MnFeBr6 [R3, rhombohedral], +3.6% (0001) biaxial strain, out-of-plane dimension fixed
functional: rev-vdW-DF2
nearest-neighbor distance averaged over all atoms: 2.522 Å
shortest Br–neighbor distance in the first coordination shell: 2.514 Å
longest Br bond length in the first coordination shell: 2.581 Å

GeSiO4 [P63, hexagonal], -1% (0001) biaxial strain
functional: DFT (PBE)
calculated E_gap: 4.22 eV